1. hexafluorobutadiene adsorbed on bare Cu(111), coverage 1.14 per nm², intact: rev-vdW-DF2 (remark: the same calculation in r2SCAN+rVV10 missed its lab check) adsorption energy (negative if bound) -0.22 eV
2. wurtzite GaN doped with 25% Sc on the cation sites, stress-free, one quasi-random Ga36Sc12N48 cell, lowest unconstrained path found for polarization reversal in 48 formula units: r2SCAN+rVV10 volume per cation site (at the transition state) 24.45 Å³, c/a ratio (at the transition state) 1.590, calculated band gap (at the transition state) 2.50 eV
3. AlH2Cp adsorbed on Al/Sc-terminated Al3Sc(111): RPBE//rev-vdW-DF2 (remark: the same calculation in rev-vdW-DF2 missed its lab check on binding energies; some starts fell apart, so it may be short-lived) harmonic free energy of adsorption at 10 Pa (200 °C) 0.60 eV, harmonic free energy of adsorption at 10 Pa (300 °C) 0.87 eV, harmonic free energy of adsorption at 10 Pa (400 °C) 1.14 eV
4. CH2OH⁺ formation from an isolated HOCH2CH2OH molecule (e⁻ + HOCH2CH2OH → CH2OH + CH2OH⁺ + 2e⁻), parent molecule: ethylene glycol: PBE0-D3(BJ)//ωB97X-D3(BJ) thermochemical threshold energy at 0 K 11.08 eV